DFT results

Al5AgSe8 (space group P-42m)
functional: r2SCAN+rVV10
net moment: 0.0 μB/atom

Pr4Sb3Se (space group P2/c)
functional: r2SCAN meta-GGA
remark: 4f moments left out
net moment: 0.0 μB/atom

In24RhAs7Se48 (space group P1)
functional: r2SCAN+rVV10
net moment: 0.0 μB/atom

Rh2Ni3 (space group Immm)
functional: OFR2
net moment: 0.8 μB/atom

Sc10Ga3Sb3 (space group P-62m)
functional: r2SCAN meta-GGA
remark: the magnetic order is undecided
net moment: 0.0 μB/atom

RuSc16Bi15O48 (space group R3)
functional: r2SCAN meta-GGA
remark: the magnetic order is undecided
net moment: 0.1 μB/atom

In15ReSe16S8 (space group P1)
functional: r2SCANh
net moment: 0.0 μB/atom

Zr6ON (space group R32)
functional: DFT (PBEsol)
net moment: 0.0 μB/atom

Y3LaS6 (space group P2_1/m)
functional: r2SCAN meta-GGA
net moment: 0.0 μB/atom

Gd3AlO (space group P4/mbm)
functional: r2SCAN meta-GGA
net moment: 4.5 μB/atom

CuTa2 (space group I4/mmm)
functional: r2SCAN meta-GGA
net moment: 0.0 μB/atom

TcTa7Ba8O16N8 (space group P4mm)
functional: r2SCAN meta-GGA
net moment: 0.0 μB/atom

Eu4H9 (space group I4/mmm)
functional: r2SCAN meta-GGA
net moment: 2.1 μB/atom

Ta3SiN4 (space group Pm-3m)
functional: r2SCAN meta-GGA
net moment: 0.0 μB/atom

ruthenium ditelluride (space group Pa-3)
functional: r2SCAN+rVV10
net moment: 0.0 μB/atom

Ga3ZnSm2 (space group Fmmm)
functional: r2SCAN meta-GGA
remark: 4f moments left out
net moment: 0.0 μB/atom